Simulation summary

activated complex through which WH2Br3 and AlH3 exchange ligands in the gas phase to form WH3Br2 and AlH2Br, reaction path with 2S+1 = 2 by ωB97X-D3(BJ) → Al···Br separation in the nascent bond 2.86 Å, Al–Br Mayer bond order (forming bond) 0.24